Simulation summary

| Formula | System | Theory | Remark | Removal energy (at the easiest site found, with any ligands taken from the surface) [eV] |
|---|---|---|---|---|
| H-terminated Si(110) (one H per top Si atom) with 3.2 H per nm² additionally adsorbed | removal of one surface atom as SiH4(g), surface unit cell of 1.25 nm² | r²SCAN+rVV10 | not checked against measurements; a rebuilt layer, which a real surface needn't reach; an upper bound | 2.00 |